{"compound": "HfMoCN", "space_group": "No. 156", "system": "neutral Hf vacancy (V_Hf), 36 atoms/cell", "method": "r2SCAN meta-GGA", "mean density of states in a window of roughly ±0.4 eV centred on EF [states/eV per atom]": 0.300}
{"compound": "RuNiAl3", "space_group": "No. 107", "system": "neutral Ru on the Ni site (Ru_Ni), 25 atoms/cell", "method": "DFT (PBE)", "mean density of states in a window of roughly ±0.4 eV centred on EF [states/eV per atom]": 0.311}
{"compound": "Hf3Ti3Mo2N4", "space_group": "No. 5", "method": "optB88-vdW", "mean density of states in a window of roughly ±0.4 eV centred on EF [states/eV per atom]": 0.587}
{"compound": "ordered Zr0.5Ti0.5Si2", "space_group": "No. 22", "method": "LAK", "mean density of states in a window of roughly ±0.4 eV centred on EF [states/eV per atom]": 0.318}
{"compound": "ordered TiS0.5Se1.5", "space_group": "No. 156", "system": "Ta at the Ti position (Ta_Ti) (next to 6 Se), 1/8 substitution", "method": "DFT (PBE)", "remark": "doubtful", "mean density of states in a window of roughly ±0.4 eV centred on EF [states/eV per atom]": 0.460}
{"compound": "Si8GeC7", "space_group": "No. 6", "method": "DFT (PBEsol)", "mean density of states in a window of roughly ±0.4 eV centred on EF [states/eV per atom]": 0.105}
{"compound": "Ti8N5", "space_group": "No. 115", "system": "neutral C interstitial (C_i), 26 atoms/cell", "method": "SCAN", "mean density of states in a window of roughly ±0.4 eV centred on EF [states/eV per atom]": 0.536}
{"compound": "A15 Nb3Ga", "space_group": "Pm-3n", "system": "Zr substituting for Nb, 1 in 24", "method": "DFT (PBE)", "mean density of states in a window of roughly ±0.4 eV centred on EF [states/eV per atom]": 1.263}
{"compound": "TiSi", "space_group": "No. 65", "system": "neutral Ti vacancy (V_Ti), 32 atoms/cell", "method": "DFT (PBE)", "mean density of states in a window of roughly ±0.4 eV centred on EF [states/eV per atom]": 0.651}
{"compound": "CoNi", "space_group": "P-6m2", "experiment": "CoNi (Fm-3m): ordered moment = 1.8 μB (for Co, neutron diffraction)", "method": "DFT (PBEsol)", "mean density of states in a window of roughly ±0.4 eV centred on EF [states/eV per atom]": 1.122, "electron spin polarization in an energy window around EF [%]": -70.07, "maximum local spin moment [μ_B]": 1.656}
{"compound": "IrCoAl2", "space_group": "P4/mmm", "method": "DFT (PBEsol)", "mean density of states in a window of roughly ±0.4 eV centred on EF [states/eV per atom]": 0.319, "electron spin polarization in an energy window around EF [%]": 10.82, "maximum local spin moment [μ_B]": 0.241}
{"compound": "NaIn", "space_group": "No. 221", "method": "WC", "mean density of states in a window of roughly ±0.4 eV centred on EF [states/eV per atom]": 0.506}
{"compound": "Ni2CuAl3", "space_group": "P4mm", "system": "Ga substituting for Ni (next to 9 Al, 1 Cu and 4 Ni), 1 in 8", "method": "r2SCAN+rVV10", "mean density of states in a window of roughly ±0.4 eV centred on EF [states/eV per atom]": 0.309}
{"compound": "Ga4BiSb3", "space_group": "No. 107", "method": "DFT (PBE)", "mean density of states in a window of roughly ±0.4 eV centred on EF [states/eV per atom]": 0.358, "Hill shear modulus [GPa]": 9.19, "isotropic Young's modulus in the Voigt–Reuss–Hill (VRH) scheme [GPa]": 24.72, "ω_max(Γ) of the simulation cell [cm⁻¹]": 180.5, "ΔH_mix relative to GaBi (P4/nmm) and GaSb (P4/nmm) [meV/atom]": 1.767, "VRH Poisson's ratio": 0.345}
{"compound": "Ta2W2Ge3Si5", "space_group": "No. 6", "method": "AM05", "mean density of states in a window of roughly ±0.4 eV centred on EF [states/eV per atom]": 0.256}
{"compound": "Mo2Ag2Cu", "space_group": "I4mm", "method": "r2SCAN meta-GGA", "mean density of states in a window of roughly ±0.4 eV centred on EF [states/eV per atom]": 0.681}
{"compound": "ordered WGe0.75Si1.25", "space_group": "No. 6", "system": "neutral W vacancy (V_W) (site 4 of 4), 24 atoms/cell", "method": "DFT (PBE)", "mean density of states in a window of roughly ±0.4 eV centred on EF [states/eV per atom]": 0.142}
{"compound": "Si5C3Ge2", "space_group": "No. 8", "system": "neutral Ge on the Si site (Ge_Si) (site 1 of 5), 30 atoms/cell", "method": "r2SCAN meta-GGA", "mean density of states in a window of roughly ±0.4 eV centred on EF [states/eV per atom]": 0.157}
{"compound": "MgCu2-type ZrZn2", "system": "neutral Zr vacancy (V_Zr), 24 atoms/cell", "method": "AM05", "remark": "doubtful", "mean density of states in a window of roughly ±0.4 eV centred on EF [states/eV per atom]": 0.748}
{"compound": "mitrofanovite Pt3Te4", "space_group": "R-3m", "method": "DFT (PBE)", "mean density of states in a window of roughly ±0.4 eV centred on EF [states/eV per atom]": 0.346}
{"compound": "Y4C4IBr3", "system": "nanosheet", "method": "DFT (PBEsol)", "mean density of states in a window of roughly ±0.4 eV centred on EF [states/eV per atom]": 0.245, "mixing energy relative to isostructural YCI and YCBr sheets [meV/atom]": 1.183}
{"compound": "ordered Zr0.25Ti0.75N", "space_group": "No. 221", "system": "neutral Zr vacancy (V_Zr), 32 atoms/cell", "method": "rev-vdW-DF2", "mean density of states in a window of roughly ±0.4 eV centred on EF [states/eV per atom]": 0.413}
{"compound": "LaNiBN", "space_group": "P4/nmm", "system": "neutral La vacancy, 32-atom cell", "method": "DFT (PBE)", "mean density of states in a window of roughly ±0.4 eV centred on EF [states/eV per atom]": 0.367}
{"compound": "A15 Ta3Sb", "method": "DFT (PBEsol)", "mean density of states in a window of roughly ±0.4 eV centred on EF [states/eV per atom]": 0.475}